Simulation summary

When a substitutional vanadium impurity at the silicon site in sinoite (disilicon dinitride oxide) (in its lowest form at each charge) is calculated with r2SCAN (remark: not checked against measurements), the charge-state transition level (0/−1) referenced to the VBM is 2.93 eV, the pressure coefficient of the (0/-1) transition level relative to the valence band maximum is 37 meV/GPa and the rate of change with pressure of E_C − E_T for the (0/-1) level is 30 meV/GPa.
We ran TASK on r2SCAN geometries on Zn2SnO4 (P4122) with W replacing 25% of the Sn atoms, i.e. 3.1×10²¹ W atoms per cm³ (periodic array of neutral dopants, at the undoped r2SCAN lattice, no spin-orbit coupling) (remark: not checked against measurements) and found that its total spin moment per impurity is 2 μ_B, its spin magnetic moment at the W site is 1.68 μ_B and its magnetic moment on the nearest neighbors of W is -0.06 μ_B.
When amorphous solid Ni60Al15N25 (melt-quenched, begun with parallel moments) is calculated with PBEsol (remark: some light atoms bonded to each other; a learned potential made the glass), the electronic density of states at the Fermi energy is 0.58 states/(eV atom).
When Te_P at the P core of the Lomer edge dislocation in gallium(III) phosphide in F-43m (Burgers vector 1/2⟨110⟩, line along ⟨110⟩, glide plane (001), core structure: 5/7 ring, one defect per 15.4 Å of line) is calculated with r2SCAN (remark: the crystal between the cell's cores is strongly sheared), the Te nearest-neighbour distance at the dislocation core (q = +1) is 2.60 Å, the Loewdin partial charge of the tellurium atom at the dislocation core, for overall defect charge +1 is 0.27 e, the separation between the most favourable binding site and the centre of the dislocation core in charge state +1 is 8.5 Å and the percentage excess in Voronoi volume, in the pristine core, at its preferred site in charge state +1 is 1.9 %.
We ran PBEsol + Kubo-Greenwood on randomly placed Al vacancies in PtAl2 in Fm-3m (5.8 per 100 lattice sites, or 9% of the Al sites, atoms at rest, averaged over directions) (remark: over 15% unsure, as the sampled cells differ; spin-orbit coupling, which is left out, would probably raise it; the lattice partly rebuilt itself on relaxing; a cell changed shape, which a film might not allow) and found that its residual resistivity ρ_0 is 46.3 micro-ohm cm and its concentration-normalised residual resistivity of the defects is 8.0 μΩ cm per % of sites.
We ran HSE06 on Sn_Mo in 2H-molybdenum ditelluride (remark: a charge may not be stable) and found that its charge-state transition level (−1/−2) referenced to the VBM is 1.09 eV and its charge-state transition level (−1/−2) under the CBM is 0.12 eV.
We ran PBEsol (partly with r2SCAN force constants) + T-matrix and Boltzmann transport on Cu_C in 3C-silicon carbide in F-43m (charge +2, 1 unpaired electron, no free-carrier scattering, 1e20 defects/cm³) (remark: the same calculation in r2SCAN missed its lab check on dopants that give free carriers; the defect's scattering is probably a little low; leaves out scattering by the defect's spin or reorientation; may not be converged in the phonon mesh; rough, as its electronic state depends on the k-points; sensitive to a small gap between the defect's levels) and found that its relative lowering of the 300 K lattice thermal conductivity is 72 % and its added lattice thermal resistivity Δ(1/κ_L) at room temperature is 5.3 m K/kW.
We ran r2SCAN+rVV10 on rescaled r2SCAN geometries on He trapped at a vacancy of N in TaN in P-62m (remark: not checked against measurements) and found that its log10 of the vacancy-to-host-atom ratio at which half of the helium is trapped at 100 °C is -15.1, its log10 of the vacancy-to-host-atom ratio at which half of the helium is trapped at 400 °C is -8.5 and its log10 of the vacancy-to-host-atom ratio at which half of the helium is trapped at 800 °C is -5.5.
We ran r2SCAN on an O atom (bonded to 2 In and 1 Zn; 3.42 Å from the defect) at an O vacancy (charge 0; the missing O was bonded to 2 In and 2 Zn; nearest metals Zn at 1.6 Å, In at 1.9 Å, In at 2.4 Å, Zn at 2.6 Å and Ga at 3.3 Å) in amorphous In-Ga-Zn oxide (In:Ga:Zn = 1:1:2) (remark: such values missed their lab check; a learned potential made the glass) and found that its oxygen-17 quadrupolar coupling C_Q is 3.80 MHz and its EFG asymmetry parameter η is 0.22.
When an O atom (bonded to 2 Si at 1.56 to 1.71 Å with an angle of 134°; 1.8 Å from the defect's centre; 5.9 Å into the amorphous SiO2 from the other interface) at an O vacancy (charge +2; 5.8 Å into the amorphous SiO2 from the interface) in a stack of (100)-oriented orthorhombic Hf0.5Zr0.5O2 on amorphous SiO2 is calculated with PBEsol ΔSCF on HSE06 geometries (remark: atoms' shifts narrowly missed their lab check; one small model of the interface; the alloy is an ordered stand-in; a final state kept from drawing electrons into an empty level), the ΔBE (O 1s, same atom, with defect minus without) is 2.62 eV, the O 1s ΔBE, initial-state part (with defect minus without, same atom) is 3.01 eV and the final-state contribution to the O 1s core-level shift relative to the same atom without the defect is -0.39 eV.
When Ag on Ti's site in tetragonal SrTiO3 in I4/mcm (charge -2, spin 1/2, about Ci symmetry, nucleus: Ti with 6 O at 1.80 to 2.02 Å, 3.89 Å from the atom with the most spin, mean of 2 alike) is calculated with r2SCAN on HSE06 geometries (remark: hardly checked against measurements for such a metal; some of the distortion may be the host's own; in a test radical the isotropic part was over 25% off the all-electron value), the isotropic HFCC of titanium-47 is -4.55 MHz and the axial component of the ⁴⁷Ti hyperfine tensor, (A∥ − a_iso)/2 is -0.96 MHz.
We ran transition-state theory on RPBE with PBEsol's prefactor on an isolated Fe adatom at the B-type step (triangular microfacet) on Rh(111) (remark: the same calculation in r2SCAN+rVV10 missed its lab check on barriers) and found that its hop frequency per pathway along the bottom of the step at 25 °C is 310000 s⁻¹, its hop frequency per pathway along the bottom of the step at 100 °C is 7.5e+06 s⁻¹, its hop frequency per pathway along the bottom of the step at 250 °C is 2.8e+08 s⁻¹ and its hop frequency per pathway along the bottom of the step at 400 °C is 2.1e+09 s⁻¹.